formula	case	method	remark	result
Si(111) terminated with one H per outermost Si atom	etch step (*Si)SiH(OH)2 + HF(g) + H2O(g) → *SiH + H2O(g) + SiHF(OH)2(g) (HF breaking the last Si-Si back bond, with H2O as the proton's relay), 1.15 nm² cell	ωB97M-V//r2SCAN+rVV10 with a CCSD(T) cluster correction	r2SCAN+rVV10 missed its lab check on barriers; a lower path may exist	activation barrier (from the adsorbed state) 1.99 eV; transition-state energy (relative to the separated reactants) 1.05 eV; reverse barrier (from the adsorbed products) 2.95 eV
(2×1) phase of Cl-covered Si(001)	reaction Si2H6(g) + Cl* → SiH3* + SiH3Cl(g) (exchange with a surface group; the two bonds swap partners) at a surface Ge atom next to Si, 2.36 nm² cell	r2SCAN+rVV10	not checked against measurements	activation barrier (from the adsorbed state) 2.12 eV; transition-state energy (relative to the separated reactants) 1.89 eV; reverse barrier (from the adsorbed products) 2.45 eV
amorphous SiO2 with 4.1 OH per nm²	etch step (*O)2SiF2 + HF(g) → (*O)SiF3 + *OH (HF breaking the Si-O back bond, with a neighbouring group of the surface as the proton's relay; once the site has reacted with 1 HF), at a site where one Si atom starts bonded to F at 1.57, F at 1.57, O at 1.61, O at 1.61 Å, 1.45 nm² cell	r2SCAN+rVV10	this method missed its lab check on barriers; a higher saddle may lie on the way; one patch of a glass that a learned potential made; one site of one small amorphous model; the surface is metastable, as it has a lower form	activation barrier (from the adsorbed state) 1.75 eV; transition-state energy (relative to the separated reactants) 0.95 eV; reverse barrier 1.58 eV
fluorinated (-111) surface of monoclinic HfO2 with 18.3 F atoms per nm²	ligand transfer F* + SiCl4 → Cl* + SiFCl3, which hands Cl to a top Hf atom (originally bonded to 5 F and 3 O), 1.31 nm² cell	r2SCAN+rVV10	this method missed its lab check on barriers; the starting site has a lower form; the surface is metastable, as it has a lower form	activation barrier (from the adsorbed state) 1.12 eV; transition-state energy (relative to the separated reactants) 0.66 eV; reverse barrier (from the adsorbed products) 0.83 eV